Q: What does full matrix elements in PBEsol, on HSE06's bands give for NaLiO$_2$ in P6$_3$/mmc (carriers: electrons)?
A: The μ$_n$ computed using full matrix elements is 47 cm² V⁻¹ s⁻¹.

Task: estimate the full matrix elements in PBEsol, on HSE06's bands result for CaCdGe$_2$O$_6$ in R3 (carriers: electrons).
Answer: μ$_n$ computed using full matrix elements 210 cm² V⁻¹ s⁻¹

Task: estimate the full matrix elements in PBEsol, on HSE06's bands result for Na$_2$CdSiO$_4$ in I$\bar{4}$2m.
Answer: μ$_n$ computed using full matrix elements 69 cm² V⁻¹ s⁻¹

Q: What does full matrix elements in PBEsol, on HSE06's bands give for RbInSe$_2$ (rubidium indium diselenide) in I4/mcm (carriers: electrons)?
A: The μ$_n$ computed using full matrix elements is 160 cm² V⁻¹ s⁻¹.

Q: What does full matrix elements in PBEsol, on HSE06's bands give for LiBaP in P63/mmc (carriers: electrons)?
A: The μ$_n$ computed using full matrix elements is 53 cm² V⁻¹ s⁻¹.

Q: What does full matrix elements in PBEsol, on HSE06's bands give for Pb$_2$SeBr$_2$ in P$\bar{3}$m1 (carriers: electrons)?
A: The μ$_n$ computed using full matrix elements is 59 cm² V⁻¹ s⁻¹.

Task: estimate the full matrix elements in PBEsol, on HSE06's bands result for ilmenite-type calcium tin oxide (carriers: electrons).
Answer: μ$_n$ computed using full matrix elements 150 cm² V⁻¹ s⁻¹

Task: estimate the full matrix elements in PBEsol, on HSE06's bands result for TlSmSe2 in R-3m (carriers: both).
Answer: μ$_n$ computed using full matrix elements 22 cm² V⁻¹ s⁻¹ and μ$_h$ from full matrix elements 120 cm² V⁻¹ s⁻¹